First-principles data

hexagonal wurtzite CdS (P6₃mc) containing 5.5×10²⁰ I per cm³ on S sites, 2.78% of them, neutral dopants in a periodic supercell, lattice constants fixed at the undoped r2SCAN+rVV10 values, without SOC by TASK on r2SCAN geometries (remark: not checked against measurements) → rigid-band EF − E_CBM of the pure host at equal electron concentration 0.822 eV, DOS at the Fermi level in the rigid-band approximation (undoped host, same electron density) 1.3e+21 per eV per cm³
free-standing (100) slab of polar orthorhombic (Pca21) Hf0.5Zr0.5O2 with 6 cation layers, polar along c, Hf and Zr alternating plane by plane, 1×2 supercell, clean, 2 Dy replacing Hf and 1 missing O per 51 Å² cell, dopants placed in the surface cation layer of the face that had the lower vacuum level prior to doping by PBEsol on r2SCAN+rVV10 geometries (remark: not checked against measurements; the doped film is only metastable) → Dy solution energy with bixbyite Dy2O3 as the Dy source and monoclinic HfO2 as the sink 0.092 eV per Dy, dopant-induced change in the vacuum energy difference across the slab (surface with higher E_vac before doping minus the opposite surface) 0.93 eV
the gas-phase abstraction Al(CH3CH(CH3)O)(CH3)2 + F → Al(CH3C(CH3)O)(CH3)2 + HF by transition-state theory with Eckart tunneling on ωB97M-V//ωB97X-D3(BJ) (remark: in ωB97M-V at 300 °C it's limited by collisions, so only an upper bound; overstated, as the saddle lies below the reactants; the pair may be trapped as a complex) → log₁₀[k∞(100 °C)/(cm³ molec⁻¹ s⁻¹)] -9.3, log₁₀[k∞(200 °C)/(cm³ molec⁻¹ s⁻¹)] -9.2, log₁₀[k∞(300 °C)/(cm³ molec⁻¹ s⁻¹)] -9.2, log₁₀[k∞(400 °C)/(cm³ molec⁻¹ s⁻¹)] -9.1
a-In-Ga-Zn-O (In:Ga:Zn = 1:1:4) containing an O_i defect, site mean by DD-PBE0 + transition-state theory with r2SCAN prefactors (remark: a learned potential made the glass; not checked against measurements; it may sooner change its charge at some sites; a lower hop is often missed) → lg of the lowest-barrier migration-hop rate of the surplus oxide ion in s⁻¹, charge -2, at 100 °C 3.1, lg of the lowest-barrier migration-hop rate of the surplus oxide ion in s⁻¹, charge -2, at 250 °C 5.8, lg of the lowest-barrier migration-hop rate of the surplus oxide ion in s⁻¹, charge -2, at 400 °C 7.4
bare Cu2O(111), surface Cu atom (bonded to 2 H and O, and to C of the adsorbate; 0.6 Å below the adsorbate-free surface's top heavy atom) beside reacted ZnEt2 (split into C2H5Zn (on Cu and O) and C2H5O (with O from the slab, with no bond to the surface)), coverage 0.81 per nm² by r2SCAN+rVV10 (remark: another termination may be more stable; the surface is metastable, as it has a lower form; includes a rearrangement of the slab; other products may be lower) → smallest bonded Cu–H distance 1.84 Å, max. Cu-H bond distance 1.91 Å, d(Cu–O) 1.87 Å, bond length between surface Cu and adsorbate C 2.24 Å
Ru in P63/mmc, cleavage through a sheet of Ir on Ru sites in the (0001) plane, 3.95 Ir per nm² or 1 per 4 primitive cells of the plane, neutral cell, cut between atomic planes 2.13 Å apart by r2SCAN (remark: this method missed its lab check) → change in relaxed work of separation per Ir atom (bulk-to-surface segregation energy, negative if embrittling) -0.20 eV, relative change in relaxed work of separation with respect to the pure crystal -2.2 %
P solute at the Σ5(210)[001] STGB in bcc W, one impurity atom per 0.90 nm² by r2SCAN (remark: not checked against measurements; may depend strongly on the coverage) → surface segregation energy from a substitutional site in bulk W, solute left at its as-cleaved site (negative if bound) -4.49 eV
c-In2O3, hydrogen interstitial adjacent to interstitial oxygen, spin state with total moment 1 μB for defect charge +2 and 0 μB for defect charge +1, metastable form of the defect at charge +1 by DD-r2SCAN (remark: the pair isn't bound at some charges; such values missed their lab check) → free-to-bound emission linewidth at 0 K (electron capture in charge state +2) 0.60 eV
reaction Ru(EtCp)2* → Ru(cyclo[C(CHCH3)CHCHCHCH])(EtCp)* + H* on Al-terminated RuAl(100) precovered with 13.6 H per nm², in-plane cell area 1.61 nm² by r2SCAN+rVV10//rev-vdW-DF2 (remark: the same calculation in rev-vdW-DF2 missed its lab check on clean surfaces' barriers; any barrier to entering the layer is left out) → Ea,app (from the gas-phase reactant) -0.18 eV
glassy SrTiO3, reaction Sr-O + NH3 → Sr-NH2 + H-O of one molecule with one Sr-O bond, reacting Sr–O bond of 2.41 Å, one selected for a low-lying TS, attacked Sr 7-fold coordinated by O, leaving O with 2 Ti and 1 Sr neighbours at 106° and 159° to the bond, product state by r2SCAN+rVV10 (remark: a learned potential made the glass; other bonds change too; the attacked bond doesn't fully break) → internuclear distance r between the attacked strontium and the leaving oxygen 2.51 Å, Sr–N distance (attacked atom to the molecule's N) 2.89 Å, separation of the migrating hydrogen from the molecule-derived nitrogen 2.39 Å, distance between the leaving-group oxygen and the transferring hydrogen 1.01 Å
zinc-blende GaAs in F-43m, interstitial Ta, charge +1, spin 1, about C3v symmetry by PBEsol on HSE06 geometries → sum of As atomic spin populations 0.61 electrons, sum of Ga atomic spin populations 0.33 electrons, sum of Ta atomic spin populations 1.06 electrons
bare InP(110), etch step SF4(g) → 2 F (each on 1 In) + SF2 (on 1 P) (SF4 breaking its S-F bond), 1.47 nm² cell by transition-state theory on ωB97M-V//r2SCAN+rVV10 (remark: not checked against measurements; the saddle may be that of another motion) → log10(rate/s⁻¹) per free site, from the gas at 1 Torr and 250 °C 4.3, log10(rate/s⁻¹) per free site, from the gas at 1 Torr and 600 °C 3.1, log10 k_forward (s⁻¹) from the initial state, 25 °C 9.7, log10 k_forward (s⁻¹) from the initial state, 250 °C 10.8, log10 k_forward (s⁻¹) from the initial state, 600 °C 11.4